DFT results

r²SCAN predicts that the (010) surface plane of MgBeSi2N4 in Pc (remark: on (010), C next to Mg, H to N) has a r2SCAN dissociative adsorption energy of CH4 (adjacent fragments) of -0.60 eV.
r²SCAN predicts that the (001) surface plane of Lu20Pa3HfZrAl15C32 in Cm (remark: on the ZrAl7 side of (001), C next to Zr, H to C) has a r2SCAN dissociative adsorption energy of CH4 (adjacent fragments) of -0.28 eV.
r²SCAN gives the (100) surface plane of EuIr4B4 in P42/n (remark: on (100), nearest to Eu and Ir) a r2SCAN dissociative adsorption energy of CH4 (adjacent fragments) of 0.31 eV.
r²SCAN predicts that the (0001) surface plane of Rh5Ge3 in R-3m (remark: on the second side of (0001), next to Rh) has a r2SCAN dissociative adsorption energy of CH4 (adjacent fragments) of 0.64 eV.